Computed values

With hybrid DFT (HSE06), we obtain for CaFeOS (P2$_1$) (+2.4% (100) biaxial strain) a highest zone-centre vibration of the computed cell of 566.4 cm⁻¹, a largest spin moment on one atom of 3.352 μB, an energy relative to the unstrained cell of 8.631 meV/atom and a mean in-plane stress, positive in tension of 3.194 GPa.